{"compound": "N1 Zn3 Zr3", "space_group": "No. 227", "method": "HSE", "energy of formation [eV/atom]": -0.8}
{"compound": "TaTi2O6", "space_group": "P42/mnm", "system": "(001) surface, 4.5 Å film", "method": "r²SCAN", "net moment [μB/atom]": 0.1}
{"compound": "Ag2 Au2 La1 Li3", "space_group": "No. 12", "method": "PET-MAD-S 1.6 (machine-learned potential)", "volume [Å³/atom]": 19}
{"compound": "Ag4 Co1 Ir3 Te8", "space_group": "No. 166", "method": "r²SCAN", "energy of formation [eV/atom]": -0.1}
{"compound": "Co1 Ge1 Zr1(001) surface", "space_group": "No. 62", "system": "d_slab = 10.7 Å", "method": "r²SCAN+rVV10", "surface energy [J/m2]": 2.8}
{"compound": "half-Heusler VRuSb(110) surface", "space_group": "No. 216", "system": "d_slab = 6.3 Å", "method": "r²SCAN", "surface energy [J/m2]": 1.9}
{"compound": "Ag3 In1 Mg4", "space_group": "No. 123", "method": "HISS", "density of states within about 0.4 eV of the Fermi level [states/eV per atom]": 0.223}
{"compound": "Au2 Ni1 Sn4", "space_group": "No. 12", "method": "r²SCAN", "volume [Å³/atom]": 22}
{"compound": "Nb6Mo5Ge", "space_group": "Immm", "system": "(001) surface, 20.3 Å film", "method": "HSE", "density of states within about 0.2 eV of the Fermi level [states/eV per atom]": 0.525}
{"compound": "SrSnHf2O6", "space_group": "R3", "system": "neutral O vacancy (next to 2 Hf and 1 Sn), 30-atom cell, from the pure elements", "method": "GGA-PBEsol", "defect formation energy [eV]": 5.4}
{"compound": "Al2 Cr1 Ir1(110) surface", "space_group": "No. 225", "system": "d_slab = 4.2 Å", "method": "HSE", "remark": "doubtful: it includes the strain energy of another functional's geometry", "surface energy [J/m2]": 1.8}
{"compound": "Cr1 Hf1 P1(001) surface", "space_group": "No. 62", "system": "d_slab = 14.9 Å", "method": "GGA-PBEsol", "mean distance to the nearest neighbour [Å]": 2.450, "distance between the film's outermost nuclei [Å]": 13.57, "shortest distance between two atoms [Å]": 2.358}
{"compound": "LaPdZn2Si", "space_group": "Imm2", "system": "(010) surface, 8.6 Å film", "method": "r²SCAN", "remark": "doubtful", "density of states within about 0.2 eV of the Fermi level [states/eV per atom]": 0.487}
{"compound": "CuFeSe2", "space_group": "P-42m", "system": "neutral Cu vacancy (6-fold site), 32-atom cell, from the pure elements", "method": "GGA-PBEsol", "defect formation energy [eV]": 0.5}
{"compound": "cubic ZrV₂O₇", "space_group": "No. 205", "system": "hydrogen substitutional on oxygen (H_O) (next to 1 V), 1 out of 28", "method": "vdW-DF-cx", "net spin moment of the cell [μB]": 0.999, "largest spin moment on one atom [μB]": 0.733}
{"compound": "Mg1 Pd8(100) surface", "space_group": "No. 139", "system": "d_slab = 16.5 Å", "method": "r²SCAN+SOC", "computed band gap [eV]": 0.0}
{"compound": "langasite-type Pb₃Mn₃P₂TeO₁₄", "system": "germanium substitutional on phosphorus (GeP), 1 out of 4", "method": "HSE", "remark": "not the ground state", "computed widest gap near the Fermi level [eV]": 2.784, "computed gap between filled and empty levels [eV]": 2.784, "net spin moment of the cell [μB]": 29, "largest spin moment on one atom [μB]": 4.309}
{"compound": "Ba1 O3 Pt1 Sr1(100) surface", "space_group": "No. 12", "system": "d_slab = 6.5 Å", "method": "AM05", "ionization energy [eV]": 1.6}
{"compound": "Ti3In2", "system": "(10-11) film, about 8 Å thick ({411} on the underlying cubic axes), with Cd for the outermost In", "method": "GGA-PBEsol", "computed band gap [eV]": 0.0}
{"compound": "orthorhombic perovskite YGaO₃", "method": "HSE", "computed widest gap near the Fermi level [eV]": 5.763, "computed gap between filled and empty levels [eV]": 5.763}
{"compound": "C1 Si11", "space_group": "No. 115", "system": "germanium substitutional on silicon (GeSi) (site 4 of 6), 1 out of 44", "method": "r²SCAN", "lattice constant a [Å]": 3.724, "lattice constant c [Å]": 15.88, "mean distance from the doped site to its 4 nearest neighbours [Å]": 2.357, "change in volume per atom [%]": 0.222}
{"compound": "As2 O1 Se2", "space_group": "No. 12", "method": "DFT-LDA", "remark": "doubtful", "hole mass (harmonic mean over directions) [m_e]": 0.627}
{"compound": "Al4 Mn2 Sc1", "space_group": "No. 139", "method": "GGA-PBEsol", "volume [Å³/atom]": 15}
{"compound": "monazite-type SrSeO₄(001) surface", "system": "d_slab = 10.4 Å", "method": "HSE", "surface energy [J/m2]": 0.3}